Simulation summary

ordered LuTa0.5Nb0.5O4 in I-4 | PBEsol+DMFT | long-time d-shell moment in the paramagnet (maximum over sites): 0.026 Bohr magnetons | largest unscreened (instantaneous) d-shell local moment: 1.378 Bohr magnetons
LaPt2Ag3 in P6/mmm | HSE03+SOC | theoretical bandgap: 0.0 eV
TiNb2C2 in Immm | PET-MAD-S 1.6 (machine-learned potential) | G_VRH: 131.8 GPa | modulus of elasticity (Hill average): 322.9 GPa | Hill-averaged Poisson ratio: 0.225 | longitudinal acoustic velocity (polycrystalline average): 7.450 km s⁻¹ | aggregate shear-wave velocity V_S: 4.441 km s⁻¹ | Debye temperature from elastic constants: 625.6 K
Bi2TlO4F in C2/m | PBEsol | theoretical direct gap E_g,dir: 1.657 eV
BeZn3S3Se in R3m | PBEsol | frequency of the lowest Γ-point optical mode (negative values denote imaginary frequencies): 49.05 cm⁻¹ | mean high-frequency relative permittivity: 6.193 | directionally averaged long-wavelength refractive index: 2.489 | refractive index difference n_e − n_o: 0.021
chalcopyrite silver thioaluminate | r2SCAN | static ε_r: 8
TaTiSi in I4/mmm | r2SCAN | DOS within ~0.2 eV of E_F: 0.547 states/eV per atom
Sn3Ge8Si in P3m1 | PBEsol | G_VRH: 32.52 GPa | modulus of elasticity (Hill average): 82.55 GPa | elastic stiffness coefficient c11: 103.1 GPa | elastic stiffness coefficient c12: 43.55 GPa | elastic stiffness coefficient c13: 28.56 GPa | elastic stiffness coefficient c33: 130.0 GPa